DFT results

With PBEsol, we obtain for Sc3Hf5N8 (R-3m) a N(E) within ~0.4 eV of E_F of 0.252 states/eV per atom. Calculations on a Ga_Zn center in Ca2MgZnBi4 (C2, no. 5) (1 of 4 replaced) with PBEsol yield a N(E) within ~0.4 eV of E_F of 0.261 states/eV per atom. Calculations on a V_Mg[0] center in MgHfNi4 (F-43m, no. 216) (24-atom supercell) with PBEsol yield a N(E) within ~0.4 eV of E_F of 0.787 states/eV per atom. Calculations on a S_Se center (site 3 of 3) in ZrMoSe3Te (P3m1, no. 156) (1 of 12 replaced) with rVV10 yield a N(E) within ~0.4 eV of E_F of 0.468 states/eV per atom.